1. Cu(110) (clean surface), ordered monolayer of the carboxylic acid C19H38O2 (R-COOH → RCOO* + ½ H2, R = octadecyl), 3.72 molecules/nm², 1 per cell: rev-vdW-DF2 (remark: not checked against measurements) work function of the uncoated surface 4.73 eV
2. Y on Hf's site in a stack of monoclinic HfO2(010) between TiN(001) electrodes with 7.5 more O per nm², 3.1 Å from the electrode's outer plane at interface 1, in the monoclinic HfO2, at a site bonded to 7 O, 9.4×10¹³ per cm²: HSE (remark: one site in one model; includes a wider rearrangement of the stack; only its sign was checked against measurements) shift of the electron barrier (positive if the effective work function rises) 0.17 eV
3. Ge- and Ce-codoped o-Hf$_{0.5}$Zr$_{0.5}$O$_{2}$ (Pca2₁), Ge at 6.25% and Ce at 6.25% of the cation sublattice, fully relaxed, single Hf$_{14}$Zr$_{14}$Ge$_{2}$Ce$_{2}$O$_{64}$ SQS: r²SCAN+rVV10 mean Born effective charge of Ge 4.40 e, mean Born effective charge of Hf 5.27 e, mean Born effective charge of Zr 5.34 e, mean Born effective charge of Ce 5.55 e, mean Born effective charge of O -2.63 e
4. decomposition of AlH$_{3}$(N(CH$_{3}$)$_{3}$)* to AlH$_{3}$* + N(CH$_{3}$)$_{3}$* on Mo(110) with a preadsorbed O layer of 10.7 nm⁻², 1.12 nm² of surface per periodic cell: r²SCAN+rVV10//rev-vdW-DF2 (remark: the same calculation in rev-vdW-DF2 missed its lab check on clean surfaces' barriers; the layer has a lower arrangement that the search missed; the layer rearranges into a higher form than its reference, and a lower one may exist; the clean surface was searched harder than the layer; only an estimate, as no saddle converged; further bonds break past the saddle) energy of the transition state less that on the clean surface, both relative to the gas 0.87 eV
5. the first intermediate in the aqueous cleavage of the Si-H bond of Si(SiH3)2(OH)-H (a cluster model of silicon) by water (helped by NH3), 3 further explicit waters, etchant at 1 mol/L, associative path; at this point: adduct: ωB97M-V/SMD//B3LYP-D4 Si-H Wiberg bond order (bond to the leaving group) 0.89, intrinsic atomic orbital charge on the central Si 0.72 e, intrinsic atomic orbital charge on the leaving H -0.18 e
6. amorphous InGaZnO4 (cooled at 270 K/ps), O atom (neighbours Ga at 1.84 Å (which has 4 O), In at 2.09 Å (4 O), In at 2.17 Å (5 O); 3.3 Å from the defect) at an O vacancy holding one H (charge 0; as H on metal; the missing O was bonded to 2 In, 1 Ga and 1 Zn; nearest metals In at 2.1 Å, Zn at 2.2 Å, In at 2.3 Å, Ga at 3.2 Å and Ga at 3.4 Å): HSE06 on r²SCAN geometries (remark: a learned potential made the glass; it may ionize in a larger cell; this form is never the stable one in HSE06) net s spin on the atom (in its PAW sphere) 0.013 electrons, net p spin on the atom (in its PAW sphere) 0.073 electrons
7. bare GaAs (110) substrate, surface As atom (bonded to H and 3 Ga; 0.4 Å below the adsorbate-free surface's top heavy atom) beside the adsorbed product of the step H2S → SH* + H* (H2S dissociates at a bond to H), at a coverage of 0.74/nm²: r²SCAN ΔSCF on r²SCAN+rVV10 geometries (remark: its lab check passed, but had no case like this; the product may have lower forms) core-level As 3d5/2 binding-energy shift (relative to the substrate's own line) 0.62 eV, initial-state part of the As 3d5/2 shift (relative to the substrate's own line) 0.24 eV, final-state (screening) part of the As 3d5/2 shift (relative to the substrate's own line) 0.38 eV
8. amorphous In-Zn oxide (In:Zn = 1:3), O atom (bonded to 2 In and 2 Zn at 2.02 to 2.24 Å), defect-free, quenched sample 6: HSE06 on r²SCAN geometries (remark: such values missed their lab check; a learned potential made the glass) quadrupole coupling C_Q of ¹⁷O 2.10 MHz
9. Ga$_{2}$O$_{3}$ (gallium oxide) (No. 167), corundum prototype, [2$\bar{1}$$\bar{1}$0] tensile test, uniaxial stress state: r²SCAN transverse strain (perpendicular to the load and to [01-10], at 1% tensile strain) -0.2 %, transverse strain (perpendicular to the load and to [01-10], at 2.5% tensile strain) -0.5 %, transverse strain (perpendicular to the load and to [01-10], at 5% tensile strain) -1.0 %, transverse strain (perpendicular to the load and to [01-10], at 7.5% tensile strain) -1.4 %, transverse strain (perpendicular to the load and to [01-10], at 10% tensile strain) -1.9 %
10. monoclinic ZrO$_{2}$ (No. 14), Ge-La pair ($\mathrm{Ge_{Zr}}$–$\mathrm{La_{Zr}}$), charge 0, spin 1/2, about C1 symmetry, nucleus: La with 7 O at 2.24 to 2.52 Å, part of the defect, 4.46 Å from the atom with the most spin: HSE (remark: a lower, rearranged state exists) net spin on the atom (in its Voronoi cell) 0.009 electrons, net s spin on the atom (in its PAW sphere) 0.001 electrons, net p spin on the atom (in its PAW sphere) 0.006 electrons, net d spin on the atom (in its PAW sphere) 0.001 electrons, net f spin on the atom (in its PAW sphere) 0.001 electrons
11. 2D MoS$_{2}$ monolayer with one top S in 16 removed, etch step CH3Cl(g) → CH3 (near the surface, with no covalent bond to it) + Cl (on 3 Mo) (CH3Cl breaking its C-Cl bond), computational cell spanning 1.40 nm² in the surface plane: transition-state theory on r²SCAN+rVV10 (remark: not checked against measurements) log10 of the rate of crossing the barrier in s⁻¹ (from the gas at 1 Torr, per free site, 25 °C) -6.2, log10 of the rate of crossing the barrier in s⁻¹ (from the gas at 1 Torr, per free site, 250 °C) -2.5, log10 of the rate of crossing the barrier in s⁻¹ (from the gas at 1 Torr, per free site, 600 °C) -0.3, log10 of the rate constant of crossing the barrier in s⁻¹ (from the adsorbed state, 25 °C) -1.5, log10 of the rate constant of crossing the barrier in s⁻¹ (from the adsorbed state, 250 °C) 3.8, log10 of the rate constant of crossing the barrier in s⁻¹ (from the adsorbed state, 600 °C) 6.7
12. Al8 As7 Sb1 (No. 216), B replacing As, chemically ordered alloy, 4b site, 4 Al neighbors, mean bond length 2.48 Å: HSE (remark: may be too deep) transition level above valence band (-1/-2) 0.57 eV, transition level below conduction band (-1/-2) 1.09 eV